{"formula": "wurtzite GaN", "sg": "P63mc", "case": "Fe on Ga's site, net spin 5 μB at charge 0 and 4 μB at charge -1", "xc": "r2SCAN meta-GGA", "remark": "one charge would lose its carrier to a band; this level is far from its measurements; such energies were too low in their lab check", "Franck-Condon photoionization energy for electron release from charge -1 [eV]": 0.35, "Eem for hole capture at q = -1 (vertical, if radiative) [eV]": 2.02}